| Crystal | Space group | Theory | Result | measured |
|---|---|---|---|---|
| Sn4GeTe5 | I4/mmm | DFT (PBEsol) | C44 15.91 GPa; Poisson's ratio from the Hill-averaged bulk and shear moduli 0.242; v_L (polycrystal) 3.662 km s⁻¹; transverse acoustic velocity v_T in polycrystalline form 2.136 km s⁻¹; elastic Debye temperature θ_D 226.8 K | Sn0.8Ge0.2Te (alloy, NaCl type, Fm-3m): Debye temperature 130 K (powder, effective value for Sn atoms, cubic phase, p-type, Mössbauer recoilless fraction) |
| InB₃P₄ | Cm, #8 | WC | density of states within about 0.2 eV of the Fermi energy 0.199 states/eV per atom | - |